Simulation summary

Calculations on silicon-site beryllium (BeSi) in 4H-silicon carbide (4H polytype, Si(h) site, q = -2, no phonon-carrier scattering, defect concentration 1×10²⁰ cm⁻³, directionally averaged) with PBEsol (partly with r2SCAN force constants) + T-matrix and Boltzmann transport (remark: the same calculation in r2SCAN missed its lab check on dopants that give free carriers; the defect's scattering is probably a little low; the change in the bonds probably reaches beyond the atoms calculated) yield a κL reduction at 300 K of 22 % and a defect contribution to the thermal resistivity at 300 K of 0.66 m K/kW.
Calculations on the aluminum interstitial (Al_i) in cubic gallium arsenide (q = +3, defect density 1×10²⁰ cm⁻³, without phonon-carrier scattering) with PBEsol (partly with r2SCAN force constants) + T-matrix and Boltzmann transport (remark: the same calculation in r2SCAN missed its lab check on dopants that give free carriers; the defect's scattering is probably a little low) yield a κL reduction at 300 K of 38 % and a defect contribution to the thermal resistivity at 300 K of 17 m K/kW.
Calculations on aluminum-site gadolinium (GdAl) in w-aluminum nitride (defect charge q = 0, n_def = 1 × 10^20 cm^-3, orientation-averaged) with PBEsol (partly with r2SCAN force constants) + T-matrix and Boltzmann transport (remark: the same calculation in r2SCAN missed its lab check) yield a κL reduction at 300 K of 67 % and a defect contribution to the thermal resistivity at 300 K of 6.4 m K/kW.
With r2SCAN + T-matrix and Boltzmann transport, we obtain for gallium-site tungsten (WGa) in hexagonal gallium nitride (charge state +3, free-carrier scattering neglected, defect concentration 1 × 10²⁰ cm⁻³, directionally averaged) (remark: this method missed its lab check on dopants that give free carriers; the defect's scattering is probably a little low) a κL reduction at 300 K of 63 % and a defect contribution to the thermal resistivity at 300 K of 7.1 m K/kW.
With HSE06 (partly with r2SCAN force constants) + T-matrix and Boltzmann transport, we obtain for substitutional zirconium (ZrC) in diamond (carbon) (electrically neutral, 1x10^20 defects/cc) (remark: the same calculation in r2SCAN missed its lab check; from a small supercell, whose images affect the defect strongly) a κL reduction at 300 K of 82 % and a defect contribution to the thermal resistivity at 300 K of 1.8 m K/kW.